{"formula": "zinc blende gallium arsenide", "sg": "#216", "case": "Bi_Ga defect, neutral charge state", "xc": "PBEsol", "remark": "from a small supercell, whose images affect the defect strongly", "direction-independent on-site spring constant k of bismuth [eV/Å²]": 9.1}
{"formula": "wurtzite aluminum nitride", "case": "substitutional Bi impurity at the Al site, in the q = +2 charge state", "xc": "PBEsol", "remark": "from a small supercell, whose images affect the defect strongly", "minimum principal value of the onsite force-constant tensor Φii of the bismuth atom [eV/Å²]": 25.9, "on-site force constant of Bi along the intermediate principal axis [eV/Å²]": 29.5, "on-site force constant of Bi along the stiffest direction [eV/Å²]": 29.5}
{"formula": "zinc blende Ge0.5Si0.5", "case": "Bi_Ge defect, ordered approximant, net defect charge +1 e", "xc": "PBEsol", "direction-independent on-site spring constant k of bismuth [eV/Å²]": 11.0}